revPBE+D3(BJ) gives substitutional Cu on the Zn site (Cu_Zn) in rhombohedral ordered Mg₀.₈Zn₀.₂O (space group R3̄m) (1 in 4) (remark: doubtful) a theoretical largest gap near EF of 1.381 eV.
rev-vdW-DF2 predicts that a sheet of monoclinic tantalum tungsten sulfide TaWS₄ (space group Cm) (2 layers) has a work function of 6.06 eV.